Simulation summary

Calculations on InP (F-43m) with C on 3.7% of the In sites (7.3×10²⁰ cm⁻³) (periodic array of neutral dopants, at the undoped r2SCAN+rVV10 lattice, site symmetry 3m, no spin-orbit coupling) with TASK on r²SCAN geometries (remark: not checked against measurements; another form is close in energy, and other methods may prefer it) yield a calculated mean energy of the second-lowest majority-spin impurity band in the gap (above the valence band edge) of 1.65 eV, a calculated bottom of the second-lowest majority-spin impurity band in the gap (above the valence band edge) of 1.09 eV, a calculated top of the second-lowest majority-spin impurity band in the gap (above the valence band edge) of 1.92 eV, a filling of the second-lowest majority-spin impurity band in the gap of 0.0 %, a share on C of the second-lowest majority-spin impurity band in the gap of 10 % and a percentage of the second-lowest-energy majority-spin dopant-induced gap band residing on atoms next to carbon of 25 %.
Calculations on bulk GaN (P63mc) in which silicon occupies 2.78% of the nitrogen positions (impurity density 1.2×10²¹ cm⁻³) (neutral dopants in a periodic supercell, undoped r2SCAN lattice parameters, without SOC) with TASK on r²SCAN geometries (remark: not checked against measurements; the valence band edge is ill-defined) yield a calculated mean energy of the second-lowest majority-spin impurity band in the gap (above the valence band edge) of 0.76 eV, a calculated bottom of the second-lowest majority-spin impurity band in the gap (above the valence band edge) of 0.64 eV, a calculated top of the second-lowest majority-spin impurity band in the gap (above the valence band edge) of 1.01 eV, a filling of the second-lowest majority-spin impurity band in the gap of 100 %, a share on Si of the second-lowest majority-spin impurity band in the gap of 22 % and a percentage of the second-lowest-energy majority-spin dopant-induced gap band residing on atoms next to silicon of 25 %.